Calculated properties

According to DFT-HSE06, a palladium dopant on a rhodium site (Pd<sub>Rh</sub>) in BaRhSbO<sub>6</sub> [P312] (substituted fraction x = 1/6) has a calculated largest eigenvalue gap in the neighborhood of the Fermi level of 0.836 eV, a calculated energy gap between occupied and unoccupied states of 0.000 eV, a M<sub>tot</sub> per cell of 11 Bohr magnetons and a largest local magnetic moment (spin contribution) of 1.157 Bohr magnetons.

According to PBEsol+DMFT, the neutral cobalt vacancy (V<sub>Co</sub>) (next to 5 Ga and 3 Mn) in MnCo<sub>3</sub>Ga<sub>2</sub> [P-3m1] (36-atom supercell) has a maximum long-time d-shell magnetic moment in the paramagnetic phase of 3.423 Bohr magnetons and a max. d-shell μ<sub>inst</sub> of 3.610 Bohr magnetons.

According to DFT-PBEsol, a tungsten dopant on a tin site (W<sub>Sn</sub>) in RuSn<sub>2</sub> [I4/mcm] (substituted fraction x = 1/16) has an electronic density of states near the Fermi level (within about 0.4 eV) of 0.602 states/eV per atom.

At the DFT-HSE06 level, a (110) film of RbK4F5 (about 11 Å thick ({321} on the underlying cubic axes), with Na for the outermost K) shows a calculated smallest valence-to-conduction band gap at the same k-point of 6.175 eV.

At the BEEF-vdW level, the (11-20) facet of CoPtCu<sub>4</sub> [P-3m1] (7.8 Å thin film) shows a WF of 4.74 eV.

At the DFT (LDA) level, the (010) facet of Sc<sub>6</sub>NiZn<sub>5</sub> [Cmmm] (6.9 Å thin film) shows a WF of 3.43 eV.

According to DFT (LDA), a platinum dopant on a molybdenum site (Pt<sub>Mo</sub>) in 2H-molybdenum(IV) sulfide [P6<sub>3</sub>/mmc] (substituted fraction x = 1/8) has a substitutional energy of 4.81 eV.

According to MS0, a platinum dopant on an indium site (Pt<sub>In</sub>) in yttrium indate [P6<sub>3</sub>cm] (substituted fraction x = 1/6) has a M<sub>tot</sub> per cell of 1.002 Bohr magnetons and a largest local magnetic moment (spin contribution) of 0.510 Bohr magnetons.